Simulation summary

## amorphous InGaZnO4, O atom (neighbours Ga at 1.90 Å (which has 5 O), Zn at 2.01 Å (5 O), In at 2.12 Å (6 O), Zn at 2.44 Å (4 O), In at 2.64 Å (6 O); 2.62 Å from the defect) at interstitial H (charge -1; as H on metal; nearest metals Zn at 1.6 Å, In at 2.1 Å, Zn at 2.8 Å, In at 3.0 Å and Ga at 3.3 Å)
r²SCAN ΔSCF results
remark: not checked against measurements; a learned potential made the glass; usually not the lowest form at this charge; without the cell's charged background, about 0.2 eV higher per unit of positive charge
core-level O 1s binding-energy shift (relative to its element's mean in the defect-free film): -0.55 eV